## Rh (space group Fm-3m), cleavage through a sheet of Pd on Rh sites in the (111) plane, 4.0 Pd per nm² or 1 per 4 primitive cells of the plane, neutral cell, cut between atomic planes 2.19 Å apart
PBEsol on rescaled r²SCAN geometries results
remark: not checked against measurements; may be of another magnetic state
change in the rigid work of separation per Pd atom (from the pure crystal's): -0.42 eV
peak traction (in rigid separation, estimated at r2SCAN's peak opening): 35.6 GPa
relative change in the peak traction (from the pure crystal's, estimated at r2SCAN's peak opening): -6.0 %